formula	symmetry	system	theory	remark	εs	lab value
Ga4P3As	P-4m2	-	GGA-PBEsol	-	13.4	-
ZnSiN2	P3m1	-	GGA-PBEsol	doubtful	10.6	-
In2ScYN4	R-3m	-	GGA-PBEsol	-	43.6	-
spinel Al2MgSe4	-	-	GGA-PBEsol	-	11.7	-
InBN2	P-4m2	-	GGA-PBEsol	doubtful	18.3	-
CaGeN2	R-3m	-	GGA-PBEsol	-	9.7	-
cubic CdTe	-	at 6 GPa	GGA-PBEsol	doubtful	10.6	CdTe (zincblende, F-43m) at ambient pressure: static permittivity = 10.3 (300 K)
ScIn2N3	P-3m1	-	GGA-PBEsol	doubtful	40.0	-
Sn3SiC4	P-43m	-	GGA-PBEsol	-	13.2	-
α-LiAlO2	R-3m	-	GGA-PBEsol	-	11.2	-
LiN3	R-3m	-	GGA-PBEsol	-	8.8	-
Li8Se3O	Pm-3m	-	GGA-PBEsol	-	15.8	-
Ba3SrN2Br2	Pm	-	GGA-PBEsol	doubtful	32.0	-
Al2GaScN4	P4mm	-	GGA-PBEsol	doubtful	43.3	-
Zn2SSe	P-4m2	+3% biaxial strain in the (001) plane	GGA-PBEsol	-	10.1	-
CaAgTeF	P4/nmm	-	GGA-PBEsol	-	17.0	-
Ca6As2PI3	C2/m	-	GGA-PBEsol	-	12.6	-
GaLiS2	I-42d	-	GGA-PBEsol	-	7.8	-